{"formula": "tetragonal Ca4AsSbO", "sg": "I4mm", "xc": "LDA", "hole mass (harmonic mean over directions) [m_e]": 0.286, "shear modulus (Hill average) [GPa]": 39.64, "Young's modulus (Hill average) [GPa]": 97.16, "elastic constant C11 [GPa]": 128.9, "elastic constant C12 [GPa]": 30.83}
{"formula": "monoclinic In4N2PAs", "sg": "Pm", "case": "+2.25% [010]/[001] shear strain", "xc": "HSE06", "density of states within about 0.2 eV of the Fermi level [states/eV per atom]": 0.101, "energy relative to the unstrained cell [meV/atom]": 0.939, "shear stress [GPa]": 0.690}